Hg2Zn2Se3Te (C2), constrained to the Cd2Zn2Se3Te lattice
functional: DFT-PBEsol
mean distance to the nearest neighbour: 2.514 Å
mean distance from the Hg site to its 4 nearest neighbours: 2.690 Å

PbMg2Se2Te (Immm), +2.25% strain along the [001] axis, no transverse cell relaxation
functional: DFT-HSE06
mean distance to the nearest neighbour: 2.802 Å
shortest distance from Mg to its first shell of neighbours: 2.676 Å
longest distance from Mg to its first shell of neighbours: 3.058 Å

Cd4Zn4Se7Te (P3m1), under +4.5% shear between [11-20] and [0001]
functional: DFT-HSE06
mean distance to the nearest neighbour: 2.544 Å
shortest distance from Zn to its first shell of neighbours: 2.467 Å
longest distance from Zn to its first shell of neighbours: 2.552 Å

W3MoSi8 (Cmmm), +3.6% biaxial strain in the (010) plane, other dimensions held
functional: DFT-r2SCAN
mean distance to the nearest neighbour: 2.582 Å
shortest distance from Si to its first shell of neighbours: 2.559 Å
longest distance from Si to its first shell of neighbours: 2.710 Å

USbAsO6, 2D sheet, +3% in-plane biaxial strain
functional: DFT-HSE06
mean distance to the nearest neighbour: 1.819 Å
height between the outermost atoms: 3.440 Å
shortest distance from U to its first shell of neighbours: 1.743 Å
longest distance from U to its first shell of neighbours: 1.750 Å

MnCr2SnSe6 (R3), constrained to the MnCr2GeSe6 lattice
functional: DFT-r2SCAN
mean distance to the nearest neighbour: 2.514 Å
mean distance from the Sn site to its 6 nearest neighbours: 2.671 Å

ReFeAl (I4mm), constrained to the MnFeAl lattice
functional: DFT-PBEsol
mean distance to the nearest neighbour: 2.377 Å
mean distance from the Re site to its 12 nearest neighbours: 2.559 Å

Cu4As6N12O (I-43m), constrained to the Cu4P6N12O lattice
functional: DFT-r2SCAN
mean distance to the nearest neighbour: 1.764 Å
mean distance from the As site to its 4 nearest neighbours: 1.743 Å

Pd7PbP2 (I4/mmm), +2.4% biaxial strain in the (001) plane, other dimensions held
functional: DFT-r2SCAN
mean distance to the nearest neighbour: 2.541 Å
shortest distance from Pb to its first shell of neighbours: 2.896 Å
longest distance from Pb to its first shell of neighbours: 2.994 Å

LaNi2Al2 (P4/nmm), constrained to the LaPd2Al2 lattice
functional: DFT-r2SCAN
mean distance to the nearest neighbour: 2.671 Å
mean distance from the Ni site to its first shell of neighbours: 2.532 Å

VB4 (Immm), constrained to the MnB4 lattice
functional: DFT-PBEsol
mean distance to the nearest neighbour: 1.778 Å
mean distance from the V site to its 12 nearest neighbours: 2.135 Å

AuAgBr5 (C2/m), ε_biax = +1.6% in the (100) plane, all other strains zero
functional: r2SCAN+D3(BJ)
mean distance to the nearest neighbour: 2.495 Å
shortest distance from Au to its first shell of neighbours: 2.445 Å
longest distance from Au to its first shell of neighbours: 2.451 Å

In3AlNP3 (Amm2), constrained to the Ga3AlNP3 lattice
functional: DFT-r2SCAN
mean distance to the nearest neighbour: 2.195 Å
mean distance from the In site to its 4 nearest neighbours: 2.337 Å

Na2CoNiO4 (C2/m), +5.4% shear strain between [100] and [010]
functional: DFT-PBEsol
mean distance to the nearest neighbour: 1.989 Å
shortest distance from Co to its first shell of neighbours: 1.907 Å
longest distance from Co to its first shell of neighbours: 1.919 Å

Mn2Co21B6 (Fm-3m), ε_biax = +1.5% in the (001) plane, all other strains zero
functional: DFT-PBEsol
mean distance to the nearest neighbour: 2.098 Å
shortest distance from Mn to its first shell of neighbours: 2.349 Å
longest distance from Mn to its first shell of neighbours: 2.349 Å

RuPdGe2Si2 (R-3m), constrained to the RuNiGe2Si2 lattice
functional: DFT-r2SCAN
mean distance to the nearest neighbour: 2.436 Å
mean distance from the Pd site to its 8 nearest neighbours: 2.451 Å